Computed values

| compound | case | method | remark | transition-state energy relative to the gas-phase reactant [eV] |
|---|---|---|---|---|
| the reaction Cu(P(CH3)3)(Cp)* → Cu(cyclo[CCHCHCHCH])(P(CH3)3)* + H* on Al-terminated θ-CuAl2(001) precovered with 6.0 C2H5 per nm² | 1.83 nm² cell | RPBE//rev-vdW-DF2 | the barrier may be too high, as the path starts above the reactants' lowest state; the surface itself rearranges; the layer rearranges into a higher form than its reference, and a lower one may exist; the search may have missed a lower arrangement of the layer | 4.31 |
| reaction Rh(acac)(cod)* → Rh(acac)* + cod* on Rh(111) precovered with 4.5 C2H5 per nm² | 1.57 nm² cell, acac: acetylacetonate, cod: 1,5-cyclooctadiene | RPBE//rev-vdW-DF2 | - | 4.74 |
| reaction chd* → cyclo[CH2CHCHCHCHCH]* + H* on Ru(0001) precovered with 1.9 (Cp) per nm² | 1.59 nm² cell, chd: 1,3-cyclohexadiene | r²SCAN+rVV10//rev-vdW-DF2 | the same calculation in rev-vdW-DF2 missed its lab check on clean surfaces' barriers; any barrier to entering the layer is left out | -2.31 |
| CH₃OH* dissociation to CH₂OH* and H* on the Ir(111) surface with 1.9 preadsorbed EtCp ligands per nm² | supercell area of 1.61 nm² | RPBE//rev-vdW-DF2 | any barrier to entering the layer is left out | 1.02 |
| CH₃OH* → CH₂OH* + H* on Mo(110) precovered with 7.1 CO/nm² | supercell area of 1.12 nm² | rev-vdW-DF2 | this method missed its lab check on clean surfaces' barriers; any barrier to entering the layer is left out | -0.41 |
| the reaction Ni(acac)2* → Ni(CH3C(O)CHC(CH2)O)(acac)* + H* on Ni/Si-terminated NiSi(111) precovered with 2.6 N(CH3)2 per nm² | 1.54 nm² cell, acac: acetylacetonate | RPBE//rev-vdW-DF2 | a lower path, on which other bonds change too, may exist; only an estimate, as no saddle converged | 3.99 |
| the reaction Ni(CO)4* → Ni(CO)3* + CO* on Al/Ni-terminated NiAl(110) precovered with 5.3 CH3 per nm² | 0.94 nm² cell | optB88-vdW//rev-vdW-DF2 | the same calculation in rev-vdW-DF2 missed its lab check on clean surfaces' barriers; any barrier to entering the layer is left out | -1.52 |
| reaction Al(C2H5)3* → Al(C2H5)2* + C2H5* on Al-terminated RuAl(100) precovered with 1.9 chd per nm² | 1.61 nm² cell, chd: 1,3-cyclohexadiene | RPBE//rev-vdW-DF2 | the barrier may be too high, as the path starts above the reactants' lowest state | 0.91 |
| the reaction SiHCl3* → SiCl3* + H* on Si-terminated tetragonal MoSi2(112) precovered with 19.4 Mo per nm² | 1.24 nm² cell | rev-vdW-DF2 | this method missed its lab check on clean surfaces' barriers; the path may rise further; only an estimate, as no saddle converged; further bonds break past the saddle | -0.89 |